Calculated properties

- NaSc5Ni4Bi4Te2 (space group P3m1), temperature: 300: Boltzmann equation in the hybrid HSE06 (remark: k-mesh untested) orientationally averaged κph at T = 300 K from the BTE with HSE06 force constants 3.07 W m-1 K-1, smallest principal value of the lattice thermal conductivity tensor at 300 K (HSE06) 0.77 W m-1 K-1, lattice thermal conductivity anisotropy κ_max/κ_min at 300 K (HSE06) 5.5
- Sr2OCl2 (space group Ibam): evGW0 theoretical Eg 6.11 eV
- Ba3 Cd1 Te5 (space group P63/m): r2SCAN+rVV10 cell volume per atom 35.8 Å3/atom
- (1 1 0)-oriented La1 Ru1 Sn3 surface (space group Pm-3n): r2SCAN electron work function 3.67 eV
- Al1 Ga1 Te2 (space group P63mc), carriers: electrons: full matrix elements in PBEsol, on HSE06's bands electron mobility μe (full matrix elements) 190 cm²/Vs
- Co9 Fe3 Si4 (space group Cmmm): r2SCAN max. atomic moment 3.03 Bohr magnetons, μ_0M_s 1.41 T, spin polarization ratio at the Fermi energy (absolute value) 99 %, magnetic energy difference ΔE = E_other − EFM (lowest-energy other order) 81 meV per magnetic atom
- Cd2GaAlSb2Te2 (space group Pm): r2SCAN+rVV10 E_f -0.35 eV per atom
- As1 Li1 O7 P2 (space group C2): HSE06, on the structure from r2SCAN, of the electrons alone, at long wavelengths HSE06-calculated refractive-index anisotropy Δn 0.079, n_HSE06 1.780
- FeCoSi2 (space group P21/m): r2SCAN max. atomic moment 1.71 Bohr magnetons, μ_0M_s 0.00 T, spin polarization ratio at the Fermi energy (absolute value) 0.00 %, magnetic energy difference ΔE = E_other − EFM (lowest-energy other order) -43 meV per magnetic atom
- Cu3 O11 Ta3 Ti1 (space group R-3c), temperature: 300: r2SCAN+U lattice thermal conductivity along the most conductive direction at 300 K (BTE, r2SCAN+U) 1.93 W m-1 K-1, average lattice thermal conductivity of the isotopically pure crystal at 300 K (BTE, r2SCAN+U) 1.73 W m-1 K-1, four-phonon contribution to the total scattering rate of heat-carrying phonons at 300 K (BTE, r2SCAN+U) 20.3 %, Λ50 (r2SCAN+U phonon BTE, 300 K) 2.1 nm, lattice thermal conductivity along the a axis at 300 K from the Boltzmann transport equation with r2SCAN+U 1.61 W m-1 K-1, b-axis κL at 300 K from the phonon BTE with r2SCAN+U 1.61 W m-1 K-1
- LiTi6N7 (space group R-3): r2SCAN second-highest principal plasma energy divided by the highest 0.84, solar absorptance of a flat surface 44 %, visible light transmission (VLT) at 10 nm film thickness 71 %, −ε1/ε2 at 633 nm 0.78, reflectance at 633 nm 50 %, ΔR between polarizations at 633 nm 2 points
- Nb4 Sn2 Ta1 Ti1 (space group P-4m2): r2SCAN E_f -0.21 eV per atom
- Bi9 In1 Sb2 (space group P-3m1): r2SCAN+rVV10 second-highest principal plasma energy divided by the highest 0.94, solar absorptance of a flat surface 4 %, visible light transmission (VLT) at 10 nm film thickness 25 %, −ε1/ε2 at 633 nm 8.04, reflectance at 633 nm 96 %, ΔR between polarizations at 633 nm 1 points
- Cu3 Ni1 O6 Pd2 (space group Pmna), temperature: 300: r2SCAN r2SCAN BTE 4ph share of heat-carrying phonon scattering at T = 300 K 8.8 %, thermal-conductivity-weighted median phonon mean free path at 300 K from r2SCAN BTE calculations 177.7 nm, r2SCAN isotope effect P = (κ_pure − κ_nat)/κ_nat on the lattice thermal conductivity at 300 K 5.4 %
- (2 1 1)-oriented C3 Sc2 surface (space group I-43d): r2SCAN specific surface energy 1.15 J/m^2
- B1 C4 Zr5 (space group I4/m): r2SCAN net spin moment 0.00 Bohr magnetons per atom